ωB97M-V/SMD//B3LYP-D4 run on the aqueous oxidation of the Ge-Ge bond of GeH2(GeH3)-GeH3 (a cluster model of germanium) by peracetic acid with HF, 3 further explicit waters, etchant at 1 mol/L, its parts already together, one-step oxidation (remark: this method missed its lab check; the change with temperature is unreliable; B3LYP-D4 and ωB97M-V disagree, so the saddle may be misplaced; probably too high, as this functional overestimates saddles with a long O-O bond; ωB97M-V's barriers for Ge and SiGe are far above those from measured etch rates) finished: Gibbs energy barrier at 80 °C (largest rise from the reactants or any minimum reached first) = 163.8 kJ/mol, log10 of the Eyring rate per bond in s⁻¹ (80 °C, 1 mol/L of preassociated etchant) = -11.4
ωB97M-V/SMD//B3LYP-D4 run on H3O⁺-assisted cleavage of the Ti–O bond by HF in water for the Ti(OH)2F-OTi(OH)3 cluster model of TiO2, 3 further explicit waters, etchant at 1 mol/L, its parts already together, a path on which the metal first binds the new group (remark: this method missed its lab check; the change with temperature is unreliable; the metal has fewer neighbors than in many solids, so may react far more easily than its film; the metal may hold too few waters; ωB97M-V's barriers on metals are below measured ones; forms with a further bridge, which can be much lower, were left out) finished: Gibbs energy barrier at 80 °C (largest rise from the reactants or any minimum reached first) = 63.3 kJ/mol, log10 of the Eyring rate per bond in s⁻¹ (80 °C, 1 mol/L of preassociated etchant) = 3.5
ωB97M-V/SMD//B3LYP-D4 run on F⁻-mediated hydrolysis of the Si–O linkage in the SiO2 model compound Si(OH)F2-OSiH3 under aqueous conditions, 3 further explicit waters, etchant at 1 mol/L, associative path (remark: this method missed its lab check; the change with temperature is unreliable) finished: Gibbs energy barrier at 80 °C (largest rise from the reactants or any minimum reached first, even off the path) = 61.7 kJ/mol, log10 of the Eyring rate per bond in s⁻¹ (80 °C, 1 mol/L of etchant) = 3.7
ωB97M-V/SMD//B3LYP-D4 run on acid hydrolysis of the Si–O bond in the SiO2 cluster model Si(OSiH3)2F-OSiH3 by aqueous H3O⁺, 3 further explicit waters, etchant at 1 mol/L, associative path (remark: this method missed its lab check; the change with temperature is unreliable; probably too high, as the hydronium must stay beside the bond) finished: Gibbs energy barrier at 80 °C (largest rise from the reactants or any minimum reached first) = 113.8 kJ/mol, log10 of the Eyring rate per bond in s⁻¹ (80 °C, 1 mol/L of etchant) = -4.0, Gibbs energy barrier at 160 °C (largest rise from the reactants or any minimum reached first) = 129.4 kJ/mol, log10 of the Eyring rate per bond in s⁻¹ (160 °C, 1 mol/L of etchant) = -2.7
ωB97M-V/SMD//B3LYP-D4 run on aqueous cleavage of the Si-N bond of Si(NH2)3-NHSiH3 (a cluster model of silicon nitride) by acetic acid, 3 further explicit waters, etchant at 1 mol/L, associative path (remark: this method missed its lab check; the change with temperature is unreliable; probably overstates the barrier, as another protonated group would leave first; ωB97M-V's Si-N barriers are far below those from measured etch rates) finished: Gibbs energy barrier at 80 °C (largest rise from the reactants or any minimum reached first, even off the path) = 92.8 kJ/mol, log10 of the Eyring rate per bond in s⁻¹ (80 °C, 1 mol/L of etchant) = -0.9
ωB97M-V/SMD//B3LYP-D4 run on aqueous-phase oxidation of GaCl2(H2O)-SbH2 (a model cluster for GaSb) with Br2 at the Ga-Sb bond, 3 further explicit waters, etchant at 1 mol/L, multistep oxidation (remark: this method missed its lab check; the change with temperature is unreliable; rough, as its top isn't a saddle; B3LYP-D4 and ωB97M-V disagree, so the saddle may be misplaced; the metal has fewer neighbors than in many solids, so may react far more easily than its film; the metal may hold too few waters; ωB97M-V's barriers on metals are below measured ones) finished: Gibbs energy barrier at 80 °C (largest rise from the reactants or any minimum reached first) = 36.1 kJ/mol, log10 of the Eyring rate per bond in s⁻¹ (80 °C, 1 mol/L of etchant) = 7.5
ωB97M-V/SMD//B3LYP-D4 run on Si–N scission by H2O (aq, H3PO4-assisted) at corner SiH-NH of cage Si4(NH)6 (Si3N4 cluster model, H at other corners), 3 further explicit waters, etchant at 1 mol/L, associative path (remark: this method missed its lab check; the change with temperature is unreliable; rough, as its top isn't a saddle; ωB97M-V's Si-N barriers are far below those from measured etch rates) finished: Gibbs energy barrier at 80 °C (largest rise from the reactants or any minimum reached first) = 21.7 kJ/mol, log10 of the Eyring rate per bond in s⁻¹ (80 °C, 1 mol/L of etchant) = 9.7, Gibbs energy barrier at 160 °C (largest rise from the reactants or any minimum reached first) = 35.9 kJ/mol, log10 of the Eyring rate per bond in s⁻¹ (160 °C, 1 mol/L of etchant) = 8.6
ωB97M-V/SMD//B3LYP-D4 run on aqueous cleavage of the Si-O bond of SiF2-O in the ring SiF2O(SiH2O)2 (a cluster model of strained SiO2) by F⁻, 3 further explicit waters, etchant at 1 mol/L, associative path (remark: this method missed its lab check; the change with temperature is unreliable) finished: Gibbs energy barrier at 80 °C (largest rise from the reactants or any minimum reached first) = 42.7 kJ/mol, log10 of the Eyring rate per bond in s⁻¹ (80 °C, 1 mol/L of etchant) = 6.5
ωB97M-V/SMD//B3LYP-D4 run on acid hydrolysis of the Ga–N bond in the GaN cluster model Ga(OH)2(H2O)-NHGa(OH)2(H2O) by aqueous H3O⁺, 3 further explicit waters, etchant at 1 mol/L, hydrolysis (remark: this method missed its lab check; the change with temperature is unreliable; the metal has fewer neighbors than in many solids, so may react far more easily than its film; the metal may hold too few waters; ωB97M-V's barriers on metals are below measured ones; forms with a further bridge, which can be much lower, were left out) finished: Gibbs energy barrier at 80 °C (largest rise from the reactants or any minimum reached first) = 65.1 kJ/mol, log10 of the Eyring rate per bond in s⁻¹ (80 °C, 1 mol/L of etchant) = 3.2, Gibbs energy barrier at 160 °C (largest rise from the reactants or any minimum reached first) = 69.3 kJ/mol, log10 of the Eyring rate per bond in s⁻¹ (160 °C, 1 mol/L of etchant) = 4.6
ωB97M-V/SMD//B3LYP-D4 run on Zr-N scission by HF2⁻ at an oxidized Zr nitride surface (aqueous, cluster model ZrF3-NHZr(OH)3), 3 further explicit waters, etchant at 1 mol/L, a path on which the metal first binds the new group (remark: this method missed its lab check; the change with temperature is unreliable; another path, with a much lower barrier, may be taken instead; the metal has fewer neighbors than in many solids, so may react far more easily than its film; the metal may hold too few waters; ωB97M-V's barriers on metals are below measured ones; forms with a further bridge, which can be much lower, were left out) finished: Gibbs energy barrier at 80 °C (largest rise from the reactants or any minimum reached first) = 84.4 kJ/mol, log10 of the Eyring rate per bond in s⁻¹ (80 °C, 1 mol/L of etchant) = 0.4
ωB97M-V/SMD//B3LYP-D4 run on the aqueous cleavage of the Ge-Ge bond of Ge(OH)3-GeH3 (a cluster model of germanium) by water, 3 further explicit waters, in pure water, associative path (remark: this method missed its lab check; the change with temperature is unreliable; ωB97M-V's barriers for Ge and SiGe are far above those from measured etch rates) finished: Gibbs energy barrier at 80 °C (largest rise from the reactants or any minimum reached first) = 170.3 kJ/mol, log10 of the Eyring rate per bond in s⁻¹ (80 °C, in pure water) = -12.3, Gibbs energy barrier at 160 °C (largest rise from the reactants or any minimum reached first) = 185.0 kJ/mol, log10 of the Eyring rate per bond in s⁻¹ (160 °C, in pure water) = -9.4
ωB97M-V/SMD//B3LYP-D4 run on Si-O bond-breaking step in wet etching of low-k OSG (modeled by the Si(CH3)2F-OSiH3 cluster) by HF plus H3O⁺ in water, 3 further explicit waters, etchant at 1 mol/L, its parts already together, direct path with no adduct (remark: this method missed its lab check; the change with temperature is unreliable; a lower path may exist) finished: Gibbs energy barrier at 80 °C (largest rise from the reactants or any minimum reached first) = 98.0 kJ/mol, log10 of the Eyring rate per bond in s⁻¹ (80 °C, 1 mol/L of preassociated etchant) = -1.6